Formula	Space group	Case	Theory	Remark	Surface energy σ [J/m^2]
ScZr$_{3}$O	Pm$\bar{3}$m, No. 221	(211) face	r2SCAN	-	1.72
Fe$_{5}$Ge	C2/m, No. 12	(010) face	r2SCAN	-	2.11
Sb(TeO$_{3}$)Cl	Pnma, No. 62	(100) face	r2SCAN+D4	-	0.27
LiRhIn2	Fm-3m	(110) surface	r2SCAN	-	0.95
InSb$_{15}$Br$_{48}$	Cm, No. 8	(010) face	r2SCAN+rVV10	-	0.21
Ba$_{3}$Y$_{2}$O$_{6}$	I4/mmm, No. 139	(100) face	r2SCAN	-	0.76
silicon oxide phosphate	R$\bar{3}$, No. 148	(10$\bar{1}$4) face	r2SCAN	perhaps lowered by a distortion	1.51
Sc$_{5}$Bi$_{4}$Te	I4/m, No. 87	(001) face	r2SCAN+rVV10	-	0.62
Cu$_{2}$ZnIn$_{2}$S$_{5}$	C222$_{1}$, No. 20	(051) face	r2SCAN	-	0.56
CuV(PO$_{4}$)$_{2}$	P2$_{1}$/m, No. 11	(010) face	r2SCAN+U	-	0.34
Y$_{2}$BiO$_{2}$	I4/mmm, No. 139	(105) face	r2SCAN	-	1.04
magnesium hafnate	I4/mcm, No. 140	(211) face	r2SCAN	perhaps lowered by a distortion	0.28
Fe4Rh3	R-3m	(10-14) surface	r2SCAN	-	2.26
Y$_{2}$Ge	Pnma, No. 62	(100) face	r2SCAN	-	1.00
Sc$_{3}$Bi$_{2}$Se	P6$_{3}$/mmc, No. 194	(10$\bar{1}$2) face	r2SCAN+rVV10	-	1.03
eta-Ti$_{4}$Ni$_{2}$O	-	(111) face	r2SCAN	-	2.31
SrTi$_{2}$Nb$_{2}$O$_{6}$	P4/mmm, No. 123	(001) face	r2SCAN	-	1.28
CaZnSi	P$\bar{6}$m2, No. 187	(10$\bar{1}$3) face	r2SCAN	-	1.14
dihafnium nitride	P4$_{2}$/mnm, No. 136	(111) face	r2SCAN+rVV10	-	2.47
Sr$_{2}$Ti$_{2}$O$_{5}$	P4/mmm, No. 123	(101) face	r2SCAN	-	1.14
Fe6Ge5	C2/m	(001) surface	r2SCAN	-	1.29
HfZr$_{3}$BN$_{3}$	Pm$\bar{3}$m, No. 221	(100) face	r2SCAN+rVV10	-	1.83
double perovskite strontium copper tellurate	-	(112) face	r2SCAN+U	-	1.13
DyCu4Hg	F-43m	(111) surface	r2SCAN	-	1.47